Computed values

crystal; case; method; remark; result
bare tungsten(110); "reaction Hf(NMe2)4 → C8H23HfN4* + H* (by C-H scission; Hf(NMe2)4 = tetrakis(dimethylamido)hafnium) at a full inhibitor layer of acetone (bound by acetone → C3H5O* + ½ H2; 4.7 per nm²), less one molecule per cell,, 1.48 nm² periodic slab model"; rev-vdW-DF2//r2SCAN+rVV10; not checked against measurements; "ETS − E(separated reactants) 0.01 eV; activation energy from the adsorbed state 0.80 eV; inhibitor-induced shift in transition-state energy (inhibited minus uninhibited surface, each at its best site) 3.05 eV; reaction energy from the separated reactants to the adsorbed products -0.53 eV"
bare ruthenium(0001); "reaction Ru(tmm)(CO)3 → Ru(tmm)(CO)2* + CO* (Ru(tmm)(CO)3 = tricarbonyl(trimethylenemethane)ruthenium) at a full inhibitor layer of butylsilane (bound by SiH3(nBu) → SiC4H10* + H2; 6.3 per nm²), 1.57 nm² periodic slab model"; r2SCAN+rVV10; "not checked against measurements; from a constrained structure, not a true saddle; other bonds change too; the inhibitors move aside, over an unknown barrier; the reference layer relaxed to a lower form"; "ETS − E(separated reactants) 6.54 eV; activation energy from the adsorbed state 6.93 eV; inhibitor-induced shift in transition-state energy (inhibited minus uninhibited surface, each at its best site) 10.48 eV"